Computed values

gas-phase dissociative ionization e⁻ + LiMe → Li + CH3⁺ + 2 e⁻ by CCSD(T)//ωB97X-D3(BJ) (remark: not checked against measurements) -> thermochemical threshold at 0 K 11.84 eV
gas-phase dissociative ionization e⁻ + TaCl4(NMe2) → TaCl4 + NMe2⁺ + 2 e⁻ by r2SCAN-D4//ωB97X-D3(BJ) (remark: not checked against measurements; a ground state's spin is unsure; the ion is taken intact, though it has a lower isomer) -> thermochemical threshold at 0 K 11.75 eV
gas-phase dissociative electron attachment e⁻ + IrMeCl → IrCl⁻ + CH3 by r2SCAN-D4//ωB97X-D3(BJ) (remark: not checked against measurements; a ground state's spin is unsure) -> thermochemical threshold at 0 K 0.68 eV
gas-phase dissociative ionization e⁻ + BH(NMe2)2 → B(NMe2)2 + H⁺ + 2 e⁻ by PBE0-D3(BJ)//ωB97X-D3(BJ) (remark: not checked against measurements) -> thermochemical threshold at 0 K 17.95 eV
gas-phase electron-impact dissociative ionization e + SnFI → SnI⁺ + F + 2e by ωB97M-V//ωB97X-D3(BJ) (remark: not checked against measurements) -> thermochemical threshold at 0 K 11.97 eV
gas-phase dissociative ionization e⁻ + AlMe3(thf) → AlMe3 + THF⁺ + 2 e⁻, thf: tetrahydrofuran by ωB97M-V//ωB97X-D3(BJ) (remark: not checked against measurements) -> thermochemical threshold at 0 K 10.20 eV
gas-phase electron-impact dissociative ionization e + SnCl₃Br → SnCl₂Br⁺ + Cl + 2e by PBE0-D3(BJ)//ωB97X-D3(BJ) (remark: not checked against measurements) -> thermochemical threshold at 0 K 11.99 eV
gas-phase dissociative ionization e⁻ + SiMeI → SiI⁺ + CH3 + 2 e⁻ by PBE0-D3(BJ)//ωB97X-D3(BJ) (remark: not checked against measurements) -> thermochemical threshold at 0 K 10.27 eV
gas-phase ion-pair formation e⁻ + TaEtCl2 → TaEtCl⁺ (rearranged) + Cl⁻ + e⁻ by CCSD(T)//ωB97X-D3(BJ) (remark: not checked against measurements; a ground state's spin is unsure) -> thermochemical threshold at 0 K 8.20 eV
electron-impact fragmentation of RuF(OH) gas into the cation Ru(OH)⁺ and the atomic anion F⁻ by B2GP-PLYP-D3(BJ)//ωB97X-D3(BJ) (remark: not checked against measurements) -> thermochemical threshold at 0 K 9.39 eV
dissociative electron attachment to gas-phase CFClI₂ yielding CClI₂⁻ + F by r2SCAN-D4//ωB97X-D3(BJ) (remark: not checked against measurements) -> thermochemical threshold at 0 K 1.92 eV
the gas-phase dissociative electron attachment e⁻ + IrCp(CO)(py) → IrCp(py)⁻ (rearranged) + CO, py: pyridine by ωB97M-V//ωB97X-D3(BJ) (remark: not checked against measurements) -> thermochemical threshold at 0 K 1.09 eV
gas-phase ion-pair formation e⁻ + V(vinyl)Cl3 → V(vinyl)Cl2⁺ + Cl⁻ + e⁻ by B2GP-PLYP-D3(BJ)//ωB97X-D3(BJ) (remark: not checked against measurements; a ground state's spin is unsure) -> thermochemical threshold at 0 K 7.94 eV
the gas-phase dissociative ionization e⁻ + Ir(allyl)(CO) → Ir(CO) + allyl⁺ + 2 e⁻ by r2SCAN-D4//ωB97X-D3(BJ) (remark: not checked against measurements) -> thermochemical threshold at 0 K 11.18 eV
the gas-phase dissociative ionization e⁻ + SiMe(vinyl) → Si(vinyl) + CH3⁺ + 2 e⁻ by r2SCAN-D4//ωB97X-D3(BJ) (remark: not checked against measurements) -> thermochemical threshold at 0 K 12.99 eV
Se(OH)₂ + O⁺ + 2e⁻ channel in the electron ionization of gas-phase SeO(OH)₂ by PBE0-D3(BJ)//ωB97X-D3(BJ) (remark: not checked against measurements) -> thermochemical threshold at 0 K 17.89 eV